- wurtzite GaN (P6₃mc, no. 186), B_Ga-Mn_Ga, charge -1, spin 5/2, about C1 symmetry, nucleus: Ga with 4 N at 1.90 to 1.96 Å, 3.24 Å from the atom with the most spin: DD-PBE0 on HSE06 geometries ⁶⁹Ga nuclear quadrupole coupling eQV_zz/h -12.9 MHz, net spin within the atom's Voronoi cell 0.010 electrons